Calculated properties

FeB-type TiB, (0 0 1) surface, film thickness 6.8 Å
functional: PBE
density of states within about 0.2 eV of the Fermi level: 0.805 states/eV per atom

Nb2CN in #44, (1 0 0) surface, film thickness 7.5 Å
functional: PBEsol
remark: doubtful: the average over energy may be far from the value at the Fermi level itself, and can even change the other way
density of states within about 0.2 eV of the Fermi level: 0.707 states/eV per atom

Zr3Ti2VC6 in #12, (0 1 0) surface, film thickness 14.3 Å
functional: PBE
density of states within about 0.2 eV of the Fermi level: 0.313 states/eV per atom

TaNbC2 in P-6m2, (11-20) surface, 9.2 Å film
functional: PBEsol
density of states within about 0.2 eV of the Fermi level: 0.568 states/eV per atom

NbAlMo in #156, (11-20) surface, film thickness 9.0 Å
functional: PBEsol
density of states within about 0.2 eV of the Fermi level: 0.881 states/eV per atom

TiTa2Si6 in #21, (0 0 1) surface, film thickness 13.1 Å
functional: PBE
density of states within about 0.2 eV of the Fermi level: 0.578 states/eV per atom

TaNb2N3 in P-62m, (10-10) surface, 13.4 Å film
functional: r2SCAN+rVV10
density of states within about 0.2 eV of the Fermi level: 0.293 states/eV per atom

TiTaGe2Si2 in #5
functional: PBE
density of states within about 0.2 eV of the Fermi level: 0.301 states/eV per atom

ordered Zr0.5Ti0.5Si in #31, (0 1 0) surface, film thickness 13.5 Å
functional: PW91
density of states within about 0.2 eV of the Fermi level: 0.559 states/eV per atom

Au in Fm-3m
functional: PBEsol+D3
density of states within about 0.2 eV of the Fermi level: 0.237 states/eV per atom
mean Fermi velocity: 16.44 10⁵ m/s

alpha-Ti in P63/mmc, (0001) surface, 6.9 Å film
functional: WC
density of states within about 0.2 eV of the Fermi level: 2.055 states/eV per atom

Co3Cu2 in Immm, (001) surface, 12.1 Å film
functional: LDA
density of states within about 0.2 eV of the Fermi level: 1.264 states/eV per atom
spin polarisation near the Fermi level: -64.63 %
largest spin moment on one atom: 1.635 μB

WIrO4 in Cmmm, (100) surface, 9.8 Å film
functional: PBEsol
density of states within about 0.2 eV of the Fermi level: 0.600 states/eV per atom

TiAl2 in #65, (0 1 0) surface, film thickness 12.1 Å
functional: LDA
density of states within about 0.2 eV of the Fermi level: 0.472 states/eV per atom

TaRuN in P4/nmm, (100) surface, 6.0 Å film
functional: PBE
density of states within about 0.2 eV of the Fermi level: 0.776 states/eV per atom

CsCl-type RuAl, (1 1 0) surface, film thickness 6.4 Å
functional: r2SCAN+D3(BJ)+SOC
density of states within about 0.2 eV of the Fermi level: 0.856 states/eV per atom

ordered W0.5Mo0.5Si2, (100) thin film, approximately 8 Å in thickness, {001}-oriented with respect to the parent tetragonal axes
functional: SCAN
density of states within about 0.2 eV of the Fermi level: 0.370 states/eV per atom

CdSiCTe in #160
functional: r2SCAN
density of states within about 0.2 eV of the Fermi level: 0.124 states/eV per atom

PdPt3 in Pm-3m, (111) surface, 6.9 Å film
functional: PBEsol
density of states within about 0.2 eV of the Fermi level: 2.213 states/eV per atom

Hf3C2N in #139, (1 1 0) surface, film thickness 9.1 Å
functional: r2SCAN
density of states within about 0.2 eV of the Fermi level: 0.178 states/eV per atom

Heusler LiPd2Ge, (1 1 0) surface, film thickness 10.6 Å
functional: WC
density of states within about 0.2 eV of the Fermi level: 0.444 states/eV per atom

CdGeN2 in #156
functional: PBEsol
density of states within about 0.2 eV of the Fermi level: 0.114 states/eV per atom
shear modulus (Hill average): 48.67 GPa
Young's modulus (Hill average): 129.7 GPa
elastic constant C11: 174.1 GPa
elastic constant C12: 91.39 GPa
elastic constant C13: 87.48 GPa

Ta2PdS6 in C2/m, sheet, 1 layer
functional: WC
density of states within about 0.2 eV of the Fermi level: 0.159 states/eV per atom

hcp Zn, (0001) surface, film thickness 14.8 Å
functional: PBE+D3(BJ)
density of states within about 0.2 eV of the Fermi level: 0.197 states/eV per atom

TaSi2C3 in #156, (11-20) surface, film thickness 9.5 Å
functional: PBEsol
density of states within about 0.2 eV of the Fermi level: 0.188 states/eV per atom

WSiGe in #59, (0 1 0) surface, film thickness 4.0 Å
functional: r2SCAN
density of states within about 0.2 eV of the Fermi level: 0.998 states/eV per atom

B2 CoFe in #221, (1 1 0) surface, film thickness 11.9 Å
functional: PBEsol
density of states within about 0.2 eV of the Fermi level: 0.662 states/eV per atom
spin polarisation near the Fermi level: -50.03 %
largest spin moment on one atom: 2.837 μB

RhCuAl4 in #97, (1 0 0) surface, film thickness 11.9 Å
functional: LDA
density of states within about 0.2 eV of the Fermi level: 0.448 states/eV per atom

CsCl-type YRh, (1 1 0) surface, film thickness 9.6 Å
functional: PBEsol
density of states within about 0.2 eV of the Fermi level: 0.646 states/eV per atom

NiSi, (001) thin film, thickness ≈ 9 Å
functional: LDA
density of states within about 0.2 eV of the Fermi level: 0.313 states/eV per atom

Ag, (0 0 1) surface, film thickness 12.4 Å
functional: PBEsol
density of states within about 0.2 eV of the Fermi level: 0.275 states/eV per atom

Mg3Au, (0001) film, about 8 Å thick, with Al for the outermost Mg
functional: LDA
density of states within about 0.2 eV of the Fermi level: 0.306 states/eV per atom